Calculations on an O atom (bonded to 3 In at 2.02 to 2.12 Å) in amorphous InGaZnO4 of low density (5.53 g/cm³) (defect-free, quenched sample 8) with HSE06 on r2SCAN geometries (remark: such values missed their lab check; a learned potential made the glass) yield a C_Q(¹⁷O) of 5.51 MHz.
With HSE06 on r2SCAN geometries, we obtain for an O atom (bonded to 3 In; 3.78 Å from the defect) at an O vacancy (charge +2; the missing O was bonded to 3 In; nearest metals In at 2.4 Å, In at 2.6 Å, In at 2.9 Å, In at 2.9 Å and Zn at 3.2 Å) in amorphous In-Ga-Zn-O (In:Ga:Zn = 10:1:1) (remark: such values missed their lab check; a learned potential made the glass) a C_Q(¹⁷O) of 5.50 MHz.
With LAK on r2SCAN geometries, we obtain for an O atom (bonded to 3 Ga at 1.86 to 1.89 Å) in amorphous In-Ga-Zn-O (In:Ga:Zn = 2:3:1) (no defects, quench #2) (remark: such values missed their lab check; a learned potential made the glass) a C_Q(¹⁷O) of 4.51 MHz.
With LAK on r2SCAN geometries, we obtain for an O atom (bonded to 2 In and 2 Zn at 1.90 to 2.21 Å) in amorphous In-Ga-Zn-O (In:Ga:Zn = 5:1:6) (no defects, quench #4) (remark: such values missed their lab check; a learned potential made the glass) a C_Q(¹⁷O) of 1.08 MHz.
With r²SCAN, we obtain for an O atom (bonded to 2 Ga and 2 Zn; to 2 Ga and 1 Zn without the defect; 2.35 Å from the defect) at an O vacancy holding one H (charge -1; as H on metal; the missing O was bonded to 3 Ga; nearest metals Ga at 1.4 Å, Zn at 2.0 Å, Ga at 2.3 Å, Zn at 3.0 Å and Ga at 3.2 Å) in amorphous In-Ga-Zn-O (In:Ga:Zn = 1:2:1) (remark: such values missed their lab check; a learned potential made the glass; metals trap two of the electrons, and in HSE06 such forms are almost never as stable as charge +1) a C_Q(¹⁷O) of -3.85 MHz and a quadrupolar asymmetry parameter ηQ of 0.65.
With HSE06 on r2SCAN geometries, we obtain for an O atom (bonded to 2 In and 1 Ga; 3.27 Å from the defect) at interstitial H (charge -1; as a hydroxyl; nearest metals Ga at 2.5 Å, Ga at 2.5 Å, In at 2.5 Å, In at 2.6 Å and In at 2.7 Å) in amorphous In-Ga oxide (In:Ga = 3:1) (remark: such values missed their lab check; a learned potential made the glass; metals trap two of the electrons, and in HSE06 such forms are almost never as stable as charge +1) a C_Q(¹⁷O) of 4.19 MHz.
Calculations on an O atom (bonded to 1 In, 1 Ga and 1 Zn at 1.82 to 2.13 Å) in amorphous In-Ga-Zn-O (In:Ga:Zn = 3:2:1) (no defects, quench #2) with r2SCAN with semicore states (remark: such values missed their lab check; a learned potential made the glass) yield a C_Q(¹⁷O) of 5.22 MHz.
Calculations on an O atom (bonded to 2 In and 2 Ga; to 2 In and 1 Ga without the defect; 3.47 Å from the defect) at interstitial H (charge -1; as a hydroxyl; nearest metals Ga at 2.3 Å, Ga at 2.6 Å, Ga at 2.7 Å, In at 2.8 Å and Ga at 3.1 Å) in amorphous InGaO_x (In/Ga = 1/2) with HSE06 on r2SCAN geometries (remark: such values missed their lab check; a learned potential made the glass; metals trap two of the electrons, and in HSE06 such forms are almost never as stable as charge +1; includes a lasting rearrangement of the glass) yield a C_Q(¹⁷O) of -2.64 MHz.